MgNi$_{2}$Al [P4/mmm] by HSE06 -> ΔE$_{f}$ -0.50 eV per atom
Bi1 F4 K1 [I4₁/amd, tetragonal] by HSE06 -> Θ$_{D}$ (elastic) 284.7 K
AuRhO$_{2}$ [P6$_{3}$/mmc] by optB88-vdW -> ΔE$_{f}$ -0.72 eV per atom
Ca4Mg2Sb3As [Cm] by GGA-PBEsol (remark: without LO-TO splitting) -> highest phonon wavenumber at q = 0 (without LO–TO splitting) 275 cm^-1